Simulation summary

compound; space group; theory; result
Ta2NbO6; No. 164; DFT (PBE); mean density of states in a window of roughly ±0.2 eV centred on EF 0.559 states/eV per atom
Hf5B4N; No. 166; DFT (PBEsol); ΔEf -0.78 eV atom⁻¹